DFT results

RPBE//r2SCAN+rVV10 gives the removal of one surface atom as CuI2(g) on initially clean Cu(110) after adsorption of 11.2 I atoms per nm² (cell area 0.72 nm²) (remark: not checked against measurements; a rebuilt layer, which a real surface needn't reach; an upper bound) a ΔE_removal at the most favorable site found, with any ligands drawn from the surface of 1.37 eV.